Calculated properties

compound; symmetry; system; method; result
GaB2N2P; P3m1; -; DFT (PBE); K0 194 GPa
scandium gallium nitride (ScGaN2); P3m1; -; DFT-LDA; "modulus of rigidity (Hill average) 59.62 GPa; E_Hill 159.9 GPa; stiffness matrix element C11 274.6 GPa; stiffness matrix element C12 129.5 GPa; stiffness matrix element C13 129.5 GPa"
SbIn2Bi3; P-6m2; +3% biaxial strain in the (10-10) plane; DFT (PBE); "lattice parameter c 12.42 Å; theoretical density 8.258 g/cm^3; average nearest-neighbor distance 3.172 Å; min. Sb–1NN distance 3.172 Å; d_max from Sb to its first coordination shell 3.227 Å; (10-10) out-of-plane strain -4.592 %"
ScFeBC; P4mm; -; r2SCAN meta-GGA; total magnetic moment per atom 0.5 μB per atom
Sr3Ru2O7; I4/mmm; -; r2SCAN meta-GGA; total magnetic moment per atom 0.3 μB per atom
sodium manganese indium telluride (NaMn2InTe4); I-42m; -; optB88-vdW; total magnetic moment per atom 0.0 μB per atom
Al5As4Sb; R3m; -; r2SCAN+rVV10; computed bandgap energy 0.9 eV
hafnium chloride (HfCl3); P-31m; -; DFT-LDA; computed bandgap energy 0.0 eV
cobalt chloride (CoCl2); -; free-standing 2D crystal; DFT-LDA; total magnetic moment per atom 1.0 μB per atom
strontium hafnium titanium oxide (Sr3HfTiO7); I4mm; +2% biaxial strain in the (110) plane; DFT (PBEsol); computed bandgap energy 1.8 eV
MgGeO2; P4mm; at 1 GPa; r2SCAN+rVV10; electron effective mass 0.46 m0
Zr2HfCN2; P3m1; on the lattice of Ti2HfCN2; DFT (PBE); density of states within about 0.4 eV of the Fermi energy 0.250 states/eV per atom